Calculated properties

Task: estimate the HSE06 fit to orders result for ScTiRuO6 (P312) (transition: Néel).
Answer: Curie-Weiss temperature by the fit to orders in HSE06 -84 K

Task: estimate the HSE06 fit to orders result for Mn3WO6 (R3) (transition: either).
Answer: Curie-Weiss temperature by the fit to orders in HSE06 -246 K

Task: estimate the HSE06 fit to orders result for CaMnZnP2 (P3m1) (transition: Néel).
Answer: Curie-Weiss temperature by the fit to orders in HSE06 -918 K

Task: estimate the HSE06 fit to orders result for Sr2NiIrO6 (Fm-3m) (transition: either).
Answer: Curie-Weiss temperature by the fit to orders in HSE06 224 K

Q: What does HSE06 fit to orders give for FeInO3 (R32) (transition: Néel)?
A: The Curie-Weiss temperature by the fit to orders in HSE06 is -371 K.

Task: estimate the HSE06 fit to orders result for Co3MnO4 (Pmn2_1) (transition: Curie).
Answer: Curie-Weiss temperature by the fit to orders in HSE06 -564 K

Task: estimate the HSE06 fit to orders result for Cs2LiCu3F12 (R-3m) (transition: Néel).
Answer: Curie-Weiss temperature by the fit to orders in HSE06 -327 K

Task: estimate the HSE06 fit to orders result for Ba2La4Al3Ti2WO18 (P-3) (transition: Néel).
Answer: Curie-Weiss temperature by the fit to orders in HSE06 -661 K

Task: estimate the HSE06 fit to orders result for Cu8Al4CrGeO14 (Cm) (transition: Néel).
Answer: Curie-Weiss temperature by the fit to orders in HSE06 -152 K

Q: What does HSE06 fit to orders give for Na2Ni2(SO4)3 (C2/c) (transition: Néel)?
A: The Curie-Weiss temperature by the fit to orders in HSE06 is -15 K.

Q: What does HSE06 fit to orders give for FeGaN2 (P3m1) (transition: Néel)?
A: The Curie-Weiss temperature by the fit to orders in HSE06 is -2681 K.

Task: estimate the HSE06 fit to orders result for MnFe6In3GaTiO18 (Pnn2) (transition: Curie).
Answer: Curie-Weiss temperature by the fit to orders in HSE06 -1101 K

Task: estimate the HSE06 fit to orders result for Sr2IrO5 (P2_1/c) (transition: Néel).
Answer: Curie-Weiss temperature by the fit to orders in HSE06 -63 K

Q: What does HSE06 fit to orders give for Cs4MnFe3O8 (P2_1/m) (transition: Néel)?
A: The Curie-Weiss temperature by the fit to orders in HSE06 is -1080 K.

Task: estimate the HSE06 fit to orders result for V3O4 (I4_1/amd) (transition: Néel) (remark: from a doubtful fit).
Answer: Curie-Weiss temperature by the fit to orders in HSE06 -373 K

Task: estimate the HSE06 fit to orders result for Fe2Ga2VO8 (Cm) (transition: Néel).
Answer: Curie-Weiss temperature by the fit to orders in HSE06 -726 K